With DFT (r2SCAN), we obtain for LaAg2Ga (Amm2) an enthalpy of formation of -0.4 eV/atom. Calculations on Ni₃AuC (Pm-3m) with DFT (r2SCAN) yield an enthalpy of formation of 0.1 eV/atom.